Compound & Space group & Functional & Result & expt. \\
\hline
NbSTe & F-43m & SevenNet-0 (machine-learned potential) & volume 25 Å^3/atom & - \\
KTaO3 & Cmmm & PBEsol & modulus of rigidity (Hill average) 63.78 GPa; isotropic Young's modulus in the Voigt–Reuss–Hill (VRH) scheme 166.4 GPa; energy difference ΔE with respect to the Pm-3m phase 40.78 meV per atom; ν$_{H}$ 0.304; polycrystalline longitudinal sound velocity 5.833 km s⁻¹ & KTaO3 (Pm-3m): shear modulus = 124 GPa, Young's modulus = 316 GPa, Poisson's ratio = 0.27 \\